Simulation summary

Calculations on V6CrCo [#200] with r²SCAN yield a largest spin moment within a sphere of 1.36 μB. With r²SCAN+rVV10, we obtain for Sr2GeTeSe5 [#36] a states at Fermi level with spin-orbit coupling of 0.11 per eV per atom. Calculations on LiHoS2 [R-3m] with r²SCAN yield a field gradient Vzz (Li) of 0.022 ×10²¹ V/m², a field gradient's asymmetry (Li) of 0.00, a quadrupole coupling size (Li) of 0.021 MHz, a highest NQR line (Li) of 0.010 MHz, a field gradient Vzz (S) of -0.27 ×10²¹ V/m² and a field gradient's asymmetry (S) of 0.00. With r²SCAN, we obtain for MgPd14In [#123] a bulk modulus of 169 GPa. With r²SCAN, we obtain for Ti3Co4Ge2Si2 [#71] a mean Bader basin volume (Ti) of 10.1 Å³, a mean Bader basin volume (Co) of 12.7 Å³, a mean Bader basin volume (Ge) of 18.7 Å³ and a mean Bader basin volume (Si) of 12.7 Å³. With r²SCAN, we obtain for LuPtGa [#62] a width of hyperbolic range of 0.00 eV and a mean interband ε2 from 800 to 2500 nm of 37. Calculations on zeta-Pu3Ga with r²SCAN yield a states at the Fermi level per eV per atom of its element (Pu 6d) of 0.26, a states at the Fermi level per eV per atom of its element (Pu 5f) of 0.44, a states at the Fermi level per eV per atom of its element (Ga 4s) of 0.004 and a states at the Fermi level per eV per atom of its element (Ga 4p) of 0.23. Calculations on C3H3AgN2 [Pbca] with r²SCAN+rVV10 shifted to the HSE06 gap yield a refractive index at 589 nm (along a) of 2.04, a refractive index at 589 nm (along b) of 1.86 and a refractive index at 589 nm (along c) of 2.00. With r²SCAN+rVV10, we obtain for LaYTeSe [R3m] (remark: metallic, and in good metals electrons carry most of the heat) an electronic thermal conductivity by Wiedemann Franz at 300 K (r2SCAN) of 15 W/(m K), a bulk over shear modulus of 1.88, a longitudinal sound speed of 4.37 km/s, a transverse sound speed of 2.44 km/s, a mean sound speed of 2.71 km/s, a Debye temperature of 264 K and a minimum lattice thermal conductivity of 0.55 W/(m K). Calculations on BaTbPuO6 [P-31c] with r²SCAN yield a mean electron effective mass of 18.00 electron masses. With r²SCAN, we obtain for ZnGa [#123] a width of hyperbolic range of 0.00 eV and a mean interband ε2 from 800 to 2500 nm of 28. Calculations on Ba4LaIr3O12 [#12] with r²SCAN yield a gap slope with pressure of -12.8 meV/GPa, a calculated gap slope with log volume of 1.41 eV, a calculated least direct gap slope with log volume of 1.19 eV, a log moment slope with log volume of 1.25 and a hydrostatic bulk modulus of 110 GPa. With r²SCAN, we obtain for Mg3IrSi3 [#12] a mean interband ε2 from 800 to 2500 nm of 25. With r²SCAN, we obtain for Ni2BiS [#122] an absorption of a small sphere in water (400 to 700 nm) of 17 μm²/μm³ and an absorption of a small sphere in water (700 to 1350 nm) of 4.3 μm²/μm³. Calculations on Mg2FeIr5B2 [#127] with r²SCAN yield a states at the Fermi level per eV per atom of its element (Fe 3d) of 0.43, a states at the Fermi level per eV per atom of its element (Ir 5d) of 0.28 and a states at the Fermi level per eV per atom of its element (B 2p) of 0.16. Calculations on Y4BBr6 [#15] with r²SCAN+rVV10 yield a calculated band gap of 0.00 eV. With r²SCAN+rVV10, we obtain for Co2PdTa4S12 [#12] a plasma frequency of 0.46 eV, a rms Fermi velocity of 2.36 ×10⁵ m/s, a resistivity times mean free path of 608 ×10⁻¹⁶ Ω m², a lowest plasma frequency of 0.09 eV, a highest plasma frequency of 0.73 eV and a resistivity times mean free path along best axis of 267 ×10⁻¹⁶ Ω m². Calculations on Na2CuPt2O6 [#12] with r²SCAN yield a volume of 12.0 Å³ per atom. Calculations on BaGaF5 [P21] with r²SCAN yield a mean Bader basin volume (Ba) of 23.9 Å³, a mean Bader basin volume (Ga) of 6.4 Å³ and a mean Bader basin volume (F) of 13.6 Å³. With r²SCAN, we obtain for La2Cu3AuGa4 [#115] a states at the Fermi level of 0.60 per eV per atom. Calculations on CaLa3Mn4O10 [#7] with r²SCAN+U yield a mean Bader charge (Ca) of 1.59 e, a mean Bader charge (La) of 2.10 e, a mean Bader charge (Mn) of 1.52 e and a mean Bader charge (O) of -1.40 e. Calculations on Sr2NbO4 [I4/mmm] with r²SCAN yield a reflectance (450 nm) of 8 %, a reflectance (550 nm) of 7 %, a reflectance (633 nm) of 5 % and a reflectance (650 nm) of 5 %. With r²SCAN+rVV10 shifted to the HSE06 gap, we obtain for Cs3Sn2Br4Cl3 [#71] a calculated onset above band gap of 0.00 eV, an onset of direct absorption at 10 per μm of 2.28 eV, a direct absorption at 589 nm of 6.2 per μm and an efficiency of an ideal solar cell 0.5 μm thick by direct absorption of 32.8 %. With r²SCAN, we obtain for Ga7AlO12 [#2] a mean Bader basin volume (Ga) of 7.8 Å³, a mean Bader basin volume (Al) of 3.3 Å³ and a mean Bader basin volume (O) of 12.4 Å³. With r²SCAN, we obtain for LiMg2In3 [#65] a volume of 21.9 Å³ per atom. Calculations on Sr2P2S6·10H2O [#2] with r²SCAN+rVV10 yield a nearest neighbours (H–O) of 0.98 Å, a nearest neighbours (P–S) of 2.00 Å and a nearest neighbours (Sr–O) of 2.47 Å. With r²SCAN, we obtain for K2NbOF5 [#79] an energy above hull of 48 meV/atom, a cohesive energy of 4.93 eV/atom and a density of 2.99 g/cm³. With r²SCAN shifted to the HSE06 gap, we obtain for Cm(OH)2F [#11] a refractive index at long wavelengths of 1.74, an electronic permittivity of 3.02, a refractive index at 589 nm of 1.76, a birefringence at long wavelengths of 0.010, a birefringence at 589 nm of 0.012 and a Abbe number of 63. Calculations on Ca2Cu4GeSi [#164] with r²SCAN yield an electrons per atom (filled shells, Si 3p) of 3.9 and a band centre from the Fermi level (filled shells, Si 3p) of -3.24 eV. Calculations on MgHfRh2 [#225] with r²SCAN yield a volume of 15.8 Å³ per atom. Calculations on SrCaZn2Ga2 [P-3m1] with r²SCAN yield a width of hyperbolic range of 0.00 eV and a mean interband ε2 from 800 to 2500 nm of 24. Calculations on CsRh(HF2)F4 [P-1] with r²SCAN yield an electron density of states mass of 16 m_e, an effective density of conduction states at 300 K of 1.5e+21 per cm³, a distance to the next conduction band of its spin of 1.85 eV, a distance to the conduction bottom of the other spin of 1.43 eV, a hole mass of 11 m_e and a hole density of states mass of 8.8 m_e.